Simulation summary

| Formula | Space group | System | Theory | Remark | Formation energy [eV per atom] |
|---|---|---|---|---|---|
| SnAu$_4$Ag | #12 | - | WC | - | -0.1 |
| Na3InSb2 | P21/c | - | LDA | doubtful: it includes the strain energy of another functional's geometry | -0.4 |
| Au$_2$CoSc$_3$ | #123 | - | r2SCAN | - | -0.7 |
| CdPb$_3$S$_4$ | #44 | - | optB86b-vdW | doubtful: it includes the strain energy of another functional's geometry | -0.6 |
| RbAgGaF6 | C2 | - | PBEsol | - | -2.2 |
| Y5NiAu4 | P4/mmm | - | SevenNet-l3i5 (machine-learned potential) | - | -0.8 |
| SnPbS$_2$ | #14 | atomically thin sheet, 1 layer | LDA | doubtful: it includes the strain energy of another functional's geometry | -0.4 |
| Sn$_2$AlPd$_6$ | #189 | - | r2SCAN | - | -0.6 |